Simulation summary

crystal; symmetry; case; theory; remark; energy per atom referenced to the C2/m-ordered phase with 65% unlike pairs [meV/atom]
WSeS; C2/m, No. 12; C2/m chemical order, 55% hetero-pairs; GFN1-xTB (tight binding); doubtful: it relaxed to a cell whose proportions differ from the given one's by over 8%; 2.872